DFT results

HSE predicts that La_Al-Cuᵢ in alpha-Al₂O₃ (charge 0, spin 1/2, about C1 symmetry, nucleus: O with 4 Al at 1.85 to 1.99 Å, 2.4 Å from the atom with the most spin) (remark: this charge is never the stable one) has a l = 1 component of the spin population in the atom's PAW sphere of 0.035 electrons.
HSE06 (relaxed in HSE06) predicts that H_i defect in amorphous In-Hf oxide, cation ratio In:Hf = 5:1 (remark: a learned potential made the glass; not checked against measurements; the RPA puts such levels lower in energy) has a standard deviation across samples of the (+1/-1) charge transition level, using the most stable site for each charge state (hydride only for charge -1) of 0.12 eV.
r²SCAN on PBEsol geometries gives Ge randomly substituted for Ir in Ir (No. 225) (2.9 defects per 100 lattice sites) a N(E_F) of 0.84 states/(eV atom).
r²SCAN+rVV10 predicts that pyridine adsorbed on GaAs(100)-(2×2), ending in As dimers with one H each (adsorbed without dissociation, 0.78/nm²) has a closest-contact distance between adsorbate N and surface As atoms not bonded to each other of 2.79 Å.
HSE gives Ca on Zr's site next to Ta on Zr's site in monoclinic ZrO2 (P21/c) (charge 0, spin 1/2, about C1 symmetry, nucleus: Zr with 7 O at 2.07 to 2.22 Å, 2.22 Å from the atom with the most spin) (remark: this charge is never the stable one; the isotropic part is numerically unsure by about 3 MHz; the isotropic part lacks core polarization) an isotropic component of the ⁹¹Zr hyperfine tensor of 10.2 MHz.
HSE06 on r²SCAN geometries predicts that an O atom (bonded to 1 In, 2 Ga and 1 Zn; 3.79 Å from the defect) at interstitial H (charge +1; as a hydroxyl; nearest metals Zn at 2.5 Å, In at 2.7 Å, Zn at 2.7 Å, In at 2.8 Å and Ga at 3.1 Å) in a-InGaZnO (In:Ga:Zn = 2:3:1) (remark: such values missed their lab check; a learned potential made the glass; includes a lasting rearrangement of the glass) has a C_Q (e²qQ/h) of ¹⁷O of -1.18 MHz.
HSE06+rVV10 on r²SCAN+rVV10 geometries gives one gallium atom on an unsupported InSe monolayer with one selenium vacancy on the upper side (remark: the same calculation in r2SCAN+rVV10 missed its lab check) a penetration transition-state energy vs. free atom of -0.33 eV and a saddle-point energy for permeation through the sheet, relative to an adatom on the pristine sheet of 0.74 eV.
GGA-PBEsol gives titanium replacing platinum at the pure edge (1/2)⟨110⟩ dislocation in Pt (No. 225) (dislocation with b = 1/2⟨110⟩ lying along ⟨112⟩ in the (111) slip plane, defect–image distance 9.6 Å along the line) a shortest interatomic distance to Ti at the core of 2.61 Å, a Löwdin Q(Ti), core site of 0.41 e, a distance r from the core center, most stable site of 1.4 Å and an excess Voronoi volume of its most stable site in the clean dislocation core of 8.3 %.